Simulation summary

1. fourth intermediate in the aqueous cleavage of the Si-O bond of Si(NH2)2(OH)-OSiH3 (a cluster model of silicon oxynitride) by two HF, 3 further explicit waters, etchant at 1 mol/L, its parts already together, associative path; at this point: adduct: ωB97M-V/SMD//B3LYP-D4 Si-O Wiberg bond order (bond to the leaving group) 0.40, q_IAO(central Si) 1.84 e, intrinsic atomic orbital (IAO) charge of the departing oxygen -0.86 e, Wiberg bond index of the newly formed Si–F bond 0.49
2. ferroelectric orthorhombic HfO₂, Hᵢ–Sc_Hf complex, charge -2, C1 symmetry, local vibrational mode: the highest of 3: HSE06 at r2SCAN's lattice ω_harm 1558 cm^-1
3. gaseous ScCl2(NEt2), name: dichloro(diethylamido)scandium: ωB97M-V without VV10//ωB97X-D3(BJ) dipole moment 4.46 D
4. a free-standing (0001) film of 7 cation layers cut from wurtzite (P63mc) GaN, 2×2 cell, with 3 × (OH⁻ added on the positive face and H⁺ added on the negative face), doped with 1 Y for Ga per 35 Å² cell, dopants in the middle layers: r2SCAN+rVV10 (remark: not checked against measurements) solution energy (taking up rock-salt YN and giving off wurtzite GaN) 2.070 eV per Y
5. 4H-SiC (P63mc), Mg on Si's site next to Si on C's site, 4H polytype, charge +3, spin 1/2, on the quasi-cubic site of C and the quasi-cubic site of Si, about Cs symmetry, nucleus: Si with 3 C at 1.83 to 1.91 Å and 1 Mg at 2.37 Å, with the most spin, mean of 2 alike: r2SCAN on HSE06 geometries site spin magnetisation (Voronoi-cell integration) 0.257 electrons
6. monoclinic Ga₂O₃, Sn_Ga–N_O complex, charge +1, spin 1/2, on the Ga site with 6 O at a mean 2.00 Å and the O site with 3 Ga at a mean 1.87 Å, about Cs symmetry, nucleus: O with 3 Ga at 1.84 to 1.97 Å, 2.91 Å from the atom with the most spin: r2SCAN on HSE06 geometries e²qQ/h for ¹⁷O 5.73 MHz, site spin magnetisation (Voronoi-cell integration) 0.035 electrons
7. low-density non-crystalline InGaZnO₄ (mass density 4.75 g/cm³), Zn atom (neighbours O at 1.94, 1.99, 2.00 and 2.02 Å; nearest metal Zn at 2.83 Å; 3.67 Å from the defect) at an O vacancy (charge +1; the missing O was bonded to 2 In and 1 Zn; nearest metals In at 2.1 Å, Zn at 2.4 Å, Zn at 2.8 Å, Zn at 3.7 Å and Ga at 4.0 Å): HSE06 on r2SCAN geometries (remark: a learned potential made the glass; this form is never the stable one in HSE06) integrated s spin density within the atom's PAW sphere 0.003 electrons, l = 1 projected spin population in the atom's PAW augmentation sphere 0.002 electrons, local d spin magnetization in the PAW sphere 0.001 electrons
8. SiH3N(CH3)2 adsorbed on Si-terminated C54-TiSi2(111) precovered with 3.9 (Cp) per nm², lateral cell area: 1.82 nm²: optB88-vdW//rev-vdW-DF2 (remark: the same calculation in rev-vdW-DF2 missed its lab check on clean surfaces; it may split as it lands; the layer has a lower arrangement that the search missed) adsorption energy ΔE_ads (exothermic negative) -0.55 eV
9. pristine Cu(100), C atom (in C2H6N; bonded to 3 H and N; one of 2 alike) of reacted Sn(NMe2)4 (split into C6H18N3Sn (on Cu) and C2H6N (on Cu)), coverage 0.99 × 10¹⁴ cm⁻²: RPBE ΔSCF on r2SCAN+rVV10 geometries (remark: not checked against measurements; other products may be lower) work-function-corrected C 1s binding energy shift (adsorbate-free surface Φ added) from C bonded to 3 H and N in tetrakis(dimethylamido)tin(IV) vapour -1.71 eV
10. α-cristobalite SiO2(101) with 4.9 single silanols per nm², band of the bend of OH bonded to Si (mixed with the Si-O stretch of OH bonded to Hf and Si; motion of the slab's own bonds; one mode per cell) at the reacting site after the step O-Hf(OMe)3* + H2S → O-Hf(OMe)2(SH)* + MeOH (earlier: Hf(OMe)4 monomer binds at O-H and loses OMe as MeOH), 1.6 nm² cell: rev-vdW-DF2 (remark: such values missed their lab check in r2SCAN+rVV10; the product may have lower forms; less sure, as it couples to atoms that were held) harmonic vibrational wavenumber ν̃ 828 cm^-1
11. wurtzite AlN (P63mc), Sb on N's site, charge +3, spin 3/2, about C3v symmetry, nucleus: N with 4 Al at 1.82 to 1.91 Å, 3.42 Å from the atom with the most spin, mean of 3 alike: r2SCAN on HSE06 geometries (remark: the ground state is unsure; in a test radical the isotropic part was over 25% off the all-electron value) ¹⁴N isotropic hyperfine coupling constant 2.45 MHz, dipolar hyperfine coupling T of ¹⁴N (A∥ = A_iso + 2T) 1.05 MHz
12. rearranged form of amorphous Al2O3 with OH, then modified (OH replaced by F: 5.4 per nm²), recoil ejection of AlF from the surface, kick along the outward normal to the group AlF as a whole with ligands that it shared with its neighbours, which has 3 Al-O and 1 F-Al bonds to the surface and whose Al lies 2.24 Å below the highest atom, 1.11 nm² cell at 0 K, one trajectory after a recoil of 21.57 eV, the departing fragment being the kicked atoms with any ligands that hung on them, less any that have broken away: r2SCAN molecular dynamics (remark: a learned potential made the glass) perpendicular kinetic energy of the ejecting fragment, t = 52.05 fs 2.32 eV, perpendicular kinetic energy of the ejecting fragment, t = 75.19 fs 0.79 eV